Simulation summary

non-crystalline InGaZnO4 formed by cooling at 3 kelvin per picosecond, O atom (bonded to 2 In, 1 Ga and 1 Zn; 3.40 Å from the defect) at interstitial H (charge +1; as a hydroxyl; nearest metals In at 2.6 Å, In at 2.6 Å, In at 2.6 Å, Zn at 2.7 Å and Zn at 3.0 Å)
functional: LAK on r²SCAN geometries
remark: such values missed their lab check; a learned potential made the glass
quadrupole coupling C_Q of ¹⁷O: -2.42 MHz

a single Ir adatom on Fe(100)
functional: transition-state theory on r²SCAN+rVV10
remark: this method missed its lab check on barriers; the prefactor is assumed, and may be tenfold off
rate per path of exchange with a surface atom (25 °C): 3.6e-08 s⁻¹
rate per path of exchange with a surface atom (100 °C): 0.00053 s⁻¹
rate per path of exchange with a surface atom (250 °C): 32 s⁻¹
rate per path of exchange with a surface atom (400 °C): 15000 s⁻¹

monoclinic hafnium(IV) oxide, titanium–lutetium defect pair (Ti_Hf–Lu_Hf), charge +2, spin 3/2, about C1 symmetry, nucleus: Lu with 7 O at 2.14 to 2.29 Å, part of the defect, 3.89 Å from the atom with the most spin
functional: DD-PBE0 on HSE06 geometries
remark: the isotropic part lacks core polarization
isotropic ¹⁷⁵Lu hyperfine coupling a: -12.8 MHz
axial ¹⁷⁵Lu hyperfine coupling b (A∥ = a + 2b): -0.35 MHz

Zn4SeS3 [P-43m], Ce on Zn's site, an ordered alloy
functional: r²SCAN with HSE06 band edges
remark: less sure for a partly filled d or f shell; a charge may not be stable; the host's gap may be too narrow; not checked against measurements
transition level above valence band (+2/+1): 0.11 eV
transition level below conduction band (+2/+1): 2.92 eV

(110)-stacked superlattice of perovskite-structured SrTiO3 and SrHfO3, 2 and 2 cation planes in turn, stress-free, space group Pc, pseudocubic axes a ≤ b
functional: PBEsol on r²SCAN+rVV10 geometries
remark: this method missed its lab check
optical permittivity along a: 5.15
optical permittivity along b: 5.15
optical permittivity along c: 4.88

rhombohedral dibismuth triselenide [R-3m, No. 166], lead substituting for bismuth (Pb_Bi)
functional: r²SCAN+rVV10 with HSE06 band edges
remark: this method missed its lab check
highest stable charge: 0.00 e
lowest stable charge: -1 e

wurtzite AlN [P63mc], Be on Al's site next to Si on Al's site, charge 0, atom: Si with 4 N at 1.74 to 1.80 Å, part of the defect
functional: r²SCAN ΔSCF
remark: such values missed their lab check; the frozen core may make Si's shifts 10 to 20% too large
core-level Si 2p binding-energy shift (relative to Si on Al's site at charge +1): -0.68 eV
initial-state part of the Si 2p shift (relative to Si on Al's site at charge +1): -0.68 eV
final-state (screening) part of the Si 2p shift (relative to Si on Al's site at charge +1): 0.00 eV

bixbyite yttrium sesquioxide, hafnium–calcium defect pair (Hf_Y–Ca_Y), in its lowest form at each charge
functional: HSE06 hybrid DFT
remark: not checked against measurements
relaxation volume (charge -1, Fermi level at the valence band top): -2.4 Å³
relaxation volume (charge -1, Fermi level at the conduction band bottom): -7.0 Å³

reaction NiCl2* → NiCl* + Cl* on Al/Ni-terminated NiAl(110) precovered with 7.5 Cl per nm², 0.94 nm² cell
functional: r²SCAN+rVV10//rev-vdW-DF2
remark: the same calculation in rev-vdW-DF2 missed its lab check on clean surfaces' barriers; the saddle has no imaginary mode on a rigid slab; the layer rearranges into a higher form than its reference, and a lower one may exist
reverse activation barrier from the separately adsorbed products: 1.10 eV
energy of the transition state relative to the gas-phase reactant: -1.53 eV
energy of the transition state less that on the clean surface, both relative to the gas: 1.03 eV

[TeO(C6H5O7)(OH)3]²⁻(aq), octahedral, singlet, ligand bound by 1 alcohol O and 1 carboxyl O, protonated at carboxyl O; ligand, in any protonation state: citrate
functional: ωB97M-V/SMD//B3LYP-D4 with no outer waters
intrinsic atomic orbital charge on Te: 2.78 e
intrinsic atomic orbital charge on the citrate ligand: -2.22 e
intrinsic atomic orbital charge on the oxo ligand: -1.07 e
mean intrinsic atomic orbital charge per hydroxide ligand: -0.50 e
intrinsic atomic orbital charge on the most positive H: 0.415 e

AlCpI2 adsorbed on Al/Cu-terminated η2-CuAl(001) (axes b < c < a)
functional: rev-vdW-DF2
remark: an adsorbate's ring lies on the surface, and has nearly left its metal
zero-point energy change on adsorption: -0.05 eV
net Bader charge on the adsorbate: -1.53 e
work function change on adsorption (one adsorbate per 1.23 nm²): 0.07 eV
highest harmonic wavenumber of the adsorbate: 3073 cm-1

Ta2C (ditantalum carbide) [P-3m1, No. 164], solute Au atoms, rich limits set by the pure elements or spontaneous vacancies, ignoring other compounds
functional: RPBE on r²SCAN geometries
remark: not checked against measurements
equilibrium activation energy of diffusion as an interstitial, from its most stable site (Ta-rich): 6.71 eV
equilibrium activation energy of diffusion as an interstitial, from its most stable site (C-rich): 7.71 eV

GaP (gallium monophosphide), antisite phosphorus on the gallium sublattice (P_Ga), net spin 1 μB at charge +1 and 0 μB at charge 0
functional: r2SCAN meta-GGA
mass-weighted displacement ΔQ between the charge states (+1/0): 7.01 amu^½ Å
largest displacement of an atom between the charge states (+1/0): 1.14 Å

aqueous oxidation of the Si-H bond of SiH2(NH2)-H (a cluster model of hydrogen-rich nitride or polysilazane) by HO2⁻, 3 further explicit waters, etchant at 1 mol/L, multistep oxidation
functional: r²SCAN-D4/SMD//B3LYP-D4
remark: this method missed its lab check; no saddle was found, so a constrained structure stands in for it
Gibbs energy of the first transition state relative to the separated reactants (Si-O forms, 25 °C): 25.6 kJ/mol

clean Ru(0001), band of the antisymmetric C-H stretch of CH2 bonded to C and Zn (mixed with the antisymmetric C-H stretch of CH3 bonded to C; one mode per cell) at the reacting site before the step ZnEt* → Zn* + Et* (earlier: ZnEt2 dissociates at its bond to Et), 1.0 nm² cell
functional: rev-vdW-DF2
mean length of the stretching bonds: 1.104 Å

polar o-phase HfO2 (Pca2_1) doped with Sr on 3.12% of cation sites, with 1.56% of the O sites vacant for charge compensation and a further 1.56% vacant uncompensated, stress-free, one quasi-random Hf31SrO62 cell
functional: r2SCAN meta-GGA
remark: not checked against measurements
computed band gap (counting any defect levels): 2.0 eV

C [Fd-3m], Mg on C's site next to interstitial C, charge -1, spin 1/2, about Cs symmetry, nucleus: C with 4 C at 1.46 to 1.59 Å, 2.22 Å from the atom with the most spin, mean of 2 alike
functional: r²SCAN on HSE06 geometries
net spin on the atom (in its Voronoi cell): 0.044 electrons

aqueous SiF3-OSiH3 + HF reaction (Si–O cleavage, SiO2 cluster model), 4 further explicit waters, etchant at 1 mol/L, associative path
functional: PBE0-D3(BJ)/SMD//B3LYP-D4
remark: this method missed its lab check
Gibbs energy of the product complex relative to the separated reactants (25 °C): 6.1 kJ/mol

amorphous In-Ga-Zn-O (In:Ga:Zn = 1:2:1), Ga atom (bonded to 4 O; 3.00 Å from the defect) at interstitial H (charge +1; as a hydroxyl; nearest metals Ga at 2.5 Å, Zn at 2.5 Å, Zn at 2.6 Å, In at 2.8 Å and Ga at 3.0 Å)
functional: HSE06 on r²SCAN geometries
remark: such values missed their lab check; a learned potential made the glass
quadrupole coupling C_Q of ⁷¹Ga: 13.8 MHz

amorphous In-Ga-Zn-O (In:Ga:Zn = 3:1:1), O atom (neighbours Ga at 1.87 Å (which has 5 O), Zn at 1.91 Å (4 O), In at 2.07 Å (6 O); 2.4 Å from the defect) at an O vacancy holding one H (charge +1; as H on metal; the missing O was bonded to 1 In and 2 Ga; nearest metals Ga at 1.9 Å, Ga at 2.2 Å, In at 2.8 Å, In at 3.4 Å and In at 3.5 Å)
functional: LAK ΔSCF on r²SCAN geometries
remark: not checked against measurements; a learned potential made the glass; without the cell's charged background, about 0.2 eV higher per unit of positive charge
core-level O 1s binding-energy shift (relative to its element's mean in the defect-free film): -0.33 eV

InAlP2 (P-4m2) with S on 6.25% of the P sites (1.4×10²¹ cm⁻³), ordered alloy, periodic array of neutral dopants, at the undoped r2SCAN lattice, no spin-orbit coupling
functional: r2SCAN meta-GGA
remark: not checked against measurements
number of free electrons per dopant: 1

H2O adsorbate on Mo(110) precovered with acetylacetonate (acac) at an areal density of 2.3 nm⁻², 1.75 nm² cell, acac: acetylacetonate
functional: r²SCAN+rVV10//rev-vdW-DF2
remark: the same calculation in rev-vdW-DF2 missed its lab check on clean surfaces; the layer has a lower arrangement that the search missed; the clean surface's cell may differ in width
change in adsorption energy from the clean surface (positive if weaker): -0.18 eV

the gas-phase ligand exchange BBr3 + BCl3 → BBr2Cl + BBrCl2
functional: ωB97M-V//ωB97X-D3(BJ)
remark: not checked against measurements
reaction enthalpy at 298 K: 0.3 kJ/mol
Gibbs energy of reaction at 100 °C and 1 bar: -6.6 kJ/mol
Gibbs energy of reaction at 200 °C and 1 bar: -8.5 kJ/mol
Gibbs energy of reaction at 300 °C and 1 bar: -10.5 kJ/mol
Gibbs energy of reaction at 400 °C and 1 bar: -12.4 kJ/mol

aqueous Ge(SiH3)(OH)2-SiH3 + HF reaction (Ge–Si cleavage, SiGe cluster model), 2 further explicit waters, etchant at 1 mol/L, direct path with no adduct
functional: LC-ωPBE-D3(BJ)/SMD//B3LYP-D4
remark: this method missed its lab check; the change with temperature is unreliable; ωB97M-V's barriers for Ge and SiGe are far above those from measured etch rates
log10 of the Eyring rate per bond in s⁻¹ (80 °C, 1 mol/L of etchant): -14.3